When gaseous Pd(OH)2⁺ (quartet, cation of: dihydroxopalladium) is calculated with ωB97X-D3(BJ), the ZPE is 0.657 eV, the min. harmonic vib. freq. is 137 1/cm and the harmonic wavenumber of the highest-frequency mode is 3716 1/cm.
We ran ωB97X-D3(BJ) on gaseous Co(allyl)(CO) (name: (allyl)(carbonyl)cobalt) and found that its ZPE is 2.115 eV.
When gaseous GaMe(SMe)⁺ (singlet, cation of: (methanethiolato)(methyl)gallium) is calculated with ωB97X-D3(BJ), the ZPE is 2.064 eV.
When gaseous GaMe(iBu) (name: isobutyl(methyl)gallium) is calculated with ωB97X-D3(BJ), the ZPE is 4.260 eV.
We ran ωB97X-D3(BJ) on gaseous InF (name: indium monofluoride) and found that its ZPE is 0.033 eV and its harmonic frequency is 533 1/cm.
When gaseous InH(OMe)2 (name: hydridodimethoxoindium) is calculated with ωB97X-D3(BJ), the ZPE is 2.421 eV.
We ran ωB97X-D3(BJ) on gaseous AlCl(SMe) (name: chloro(methanethiolato)aluminium) and found that its ZPE is 1.119 eV, its min. harmonic vib. freq. is 75 1/cm and its harmonic wavenumber of the highest-frequency mode is 3190 1/cm.
When gaseous GaCl2(NC4H8)⁺ (doublet, cation of: dichloro(pyrrolidino)gallium) is calculated with ωB97X-D3(BJ), the ZPE is 3.301 eV.
We ran ωB97X-D3(BJ) on gaseous YCl3(OMe2) (name: trichloro(dimethyl ether)yttrium) and found that its ZPE is 2.328 eV.
We ran ωB97X-D3(BJ) on gaseous SiF3 (name: silicon trifluoride) and found that its ZPE is 0.230 eV.
When gaseous TeMe (name: methyltellurium) is calculated with ωB97X-D3(BJ), the ZPE is 0.958 eV, the min. harmonic vib. freq. is 512 1/cm and the harmonic wavenumber of the highest-frequency mode is 3180 1/cm.
We ran ωB97X-D3(BJ) on gaseous YCl3⁻ (doublet, anion of: yttrium trichloride) and found that its ZPE is 0.072 eV.
We ran ωB97X-D3(BJ) on gaseous SiClBrI (name: bromochloroiodosilyl radical) and found that its ZPE is 0.111 eV.
When gaseous SiF2(NEtMe) (name: (ethylmethylamido)difluorosilicon) is calculated with ωB97X-D3(BJ), the ZPE is 3.205 eV.
When gaseous WF6(NMe3)⁻ (doublet, in loosely held pieces, anion of: hexafluoro(trimethylamine)tungsten) is calculated with ωB97X-D3(BJ), the ZPE is 3.628 eV.
When gaseous HfH2Cl⁺ (singlet, cation of: chlorodihydridohafnium) is calculated with ωB97X-D3(BJ), the ZPE is 0.352 eV.
We ran ωB97X-D3(BJ) on gaseous LaCl2I⁻ (doublet, anion of: dichloroiodolanthanum) and found that its ZPE is 0.052 eV.
When gaseous Ba(OH) (name: hydroxobarium) is calculated with ωB97X-D3(BJ), the ZPE is 0.325 eV.
We ran ωB97X-D3(BJ) on gaseous Mn(iPr-amd)⁺ (sextet, cation of: (N,N'-diisopropylacetamidinato)manganese) and found that its ZPE is 6.694 eV.
We ran ωB97X-D3(BJ) on gaseous Co(SiH3)(CO) (name: carbonyl(silyl)cobalt) and found that its ZPE is 0.863 eV, its min. harmonic vib. freq. is 55 1/cm and its harmonic wavenumber of the highest-frequency mode is 2196 1/cm.
When gaseous SbCl3(NH3)⁺ (doublet, cation of: amminetrichloroantimony) is calculated with ωB97X-D3(BJ), the ZPE is 1.181 eV, the min. harmonic vib. freq. is 48 1/cm and the harmonic wavenumber of the highest-frequency mode is 3548 1/cm.
We ran ωB97X-D3(BJ) on gaseous Rh(acac)⁺ (doublet, cation of: (acetylacetonato)rhodium) and found that its ZPE is 3.101 eV.
When gaseous MoCp(CO)3 (name: tricarbonyl(cyclopentadienyl)molybdenum) is calculated with ωB97X-D3(BJ), the ZPE is 3.002 eV.
When gaseous SnCl2(AsH3) (name: (arsine)dichlorotin) is calculated with ωB97X-D3(BJ), the ZPE is 0.729 eV, the min. harmonic vib. freq. is 34 1/cm and the harmonic wavenumber of the highest-frequency mode is 2370 1/cm.
When gaseous SiI(NMe2)2⁻ (singlet, anion of: bis(dimethylamido)iodosilicon) is calculated with ωB97X-D3(BJ), the ZPE is 4.528 eV.
We ran ωB97X-D3(BJ) on gaseous Zr(NEtMe)4⁻ (doublet, anion of: tetrakis(ethylmethylamido)zirconium (TEMAZ)) (remark: more diffuse functions might bind the anion more; the ion is at best metastable) and found that its ZPE is 11.864 eV.
When gaseous CHCl (name: chloromethylene) is calculated with ωB97X-D3(BJ) (remark: a ground state's spin is unsure), the ZPE is 0.306 eV.
We ran ωB97X-D3(BJ) on gaseous GaH2(NH3)⁺ (singlet, cation of: amminedihydridogallium) and found that its ZPE is 1.439 eV, its min. harmonic vib. freq. is 18 1/cm and its harmonic wavenumber of the highest-frequency mode is 3554 1/cm.
When gaseous AuF2 (name: gold difluoride) is calculated with ωB97X-D3(BJ), the ZPE is 0.092 eV.
When gaseous SiPhF2⁻ (singlet, anion of: difluoro(phenyl)silicon) is calculated with ωB97X-D3(BJ), the ZPE is 2.601 eV.
We ran ωB97X-D3(BJ) on gaseous HfCl(OH)2 (name: chlorodihydroxohafnium) and found that its ZPE is 0.705 eV, its min. harmonic vib. freq. is 56 1/cm and its harmonic wavenumber of the highest-frequency mode is 4023 1/cm.
When gaseous AsF2Cl⁻ (doublet, anion of: chlorodifluoroarsine) is calculated with ωB97X-D3(BJ), the ZPE is 0.113 eV.